Calculated properties

| Compound | Case | Functional | Remark | Breaking Ru-F bond distance at the TS [Å] | Magnitude of the TS imaginary frequency with the slab atoms held fixed [cm-1] | net QTAIM charge on the adsorbate in the transition state [e] | ZPE(TS) − ZPE(reactant state) [eV] |
|---|---|---|---|---|---|---|---|
| RuF₅* → RuF₄* + F* on the Al-terminated RuAl(100) surface with 4.7 C₂H₅/nm² preadsorbed | 1.07 nm² cell | rev-vdW-DF2 | the layer rearranges into a higher form than its reference, and a lower one may exist | 2.68 | 193 | -3.25 | -0.04 |